Calculations on orthorhombic Cs₂PtI₂Br₂ (Pmm2) with DFT-r2SCAN yield a heat of formation of -1.35 eV/atom.

With DFT-PBEsol, we obtain for the (11-20) surface of BaCuZn2 (R-3m) (6.4 Å film) a density of states N(E) averaged over approximately EF ± 0.2 eV of 0.747 states/eV per atom.

Calculations on W substituting for Mo in VMo2CrN4 (P-6m2) (1 in 8) with r2SCAN+rVV10 yield a density of states N(E) averaged over approximately EF ± 0.4 eV of 0.464 states/eV per atom.

With MACE-MPA-0 (machine-learned potential), we obtain for the (100) surface of FeCoPt4Ni2 (I4/mmm) (3.8 Å film) a surface formation energy of 1.97 J/m2.

With DFT-HSE06, we obtain for an atomically thin sheet of rhombohedral Li₂OsCl₆ (R3̄) (2L) an IP of 7.13 eV.

Calculations on Ni_Al in chalcopyrite CuAlTe₂ (25% Ni substitution) with DFT-r2SCAN yield an a of 5.956 Å, a unit cell dimension c of 11.96 Å, a mean distance between the dopant and its 4 nearest neighbours of 2.497 Å and a per-atom volume change ΔV/V0 of -3.220 %.

Calculations on monoclinic Mg₃ZnMo₄O₁₆ (C2) with B3PW91 (remark: doubtful: it includes the strain energy of another functional's geometry) yield a ZnMoO₄–MgMoO₄ mixing energy (P2/c endmembers as reference) of -0.224 meV/atom.

Calculations on a cubic NaMoF₆(001) slab (Fm3̄m) (thickness t = 4.2 Å) with DFT-r2SCAN yield a surface formation energy of 0.06 J/m2.

Calculations on HfTaS3Se (Pm) with HSEsol yield a density of states N(E) averaged over approximately EF ± 0.2 eV of 0.288 states/eV per atom.

With DFT-r2SCAN, we obtain for rhombohedral ordered Zn₀.₂₅Cd₀.₇₅O₂ (R3̄) a calculated Eg of 2.00 eV.

With DFT-HSE06, we obtain for a tetragonal Sc₃Ru₂Pt(101) slab (P4/mmm) (thickness t = 12.2 Å) a calculated Eg of 0.00 eV.

Calculations on La4CSe3 (P2/c) with DFT-PBEsol yield a lowest zone-centre optic mode frequency (negative when imaginary) of 64.55 cm^-1.